DFT results

Calculations on an ordered monolayer of the phosphonic acid C11H25O3P (R-PO(OH)2 → RPO3H* + ½ H2, R = undecyl) on clean Ni(111) (coverage 3.85 molecules nm⁻², 1 per surface cell) with r2SCAN+rVV10 on rev-vdW-DF2 geometries (remark: not checked against measurements) yield a SAM formation energy per molecule vs the unfunctionalized surface and gas-phase precursor (negative if exothermic) of -2.65 eV and a Φ_bare of 5.00 eV.